UMoB₄ [Cmmm] by DFT (r2SCAN) => highest magnetic moment on any atom 1.49 Bohr magnetons, μ_0M 0.00 T, abs(P(E_F)) 0.0 %, magnetic energy difference ΔE = E_other − E_FM (lowest-energy other order) -39 meV per magnetic atom
TiVCl2F4 [P1] by r2SCAN+U => highest magnetic moment on any atom 1.57 Bohr magnetons, μ_0M 0.28 T, magnetic energy difference ΔE = E_other − E_FM (lowest-energy other order) 2 meV per magnetic atom